Simulation summary

Q: What does PBE+rVV10L give for the (010) surface of TiPdSi2 in Pmn21 (17.2 Å film)?
A: The mean density of states in a window of roughly ±0.2 eV centred on E$_F$ is 0.513 states/eV per atom.

Task: estimate the PBEsol result for CrNb$_2$CN$_2$(010) surface in Imm2, no. 44 (4.3 Å film).
Answer: mean density of states in a window of roughly ±0.2 eV centred on E$_F$ 0.525 states/eV per atom, spin polarisation near the Fermi level -4.76 % and highest spin moment of any atom 1.497 μB

Task: estimate the PBE+D3 result for the (111) surface of Au (gold) (14.1 Å film).
Answer: mean density of states in a window of roughly ±0.2 eV centred on E$_F$ 0.297 states/eV per atom

Q: What does PBE give for the (100) surface of Ag$_3$Sn intermetallic in Pmmn, no. 59 (4.8 Å film)?
A: The mean density of states in a window of roughly ±0.2 eV centred on E$_F$ is 0.464 states/eV per atom.